r2SCAN run on LiTaO3 in R3c, rhombohedral, LiNbO3-type structure, in shear on (0001) along [1-100], other stresses relaxed finished: small-strain shear modulus = 99 GPa
r2SCAN run on Si in Fd-3m, cubic, in shear on (111) along [11-2], other stresses relaxed finished: small-strain shear modulus = 61 GPa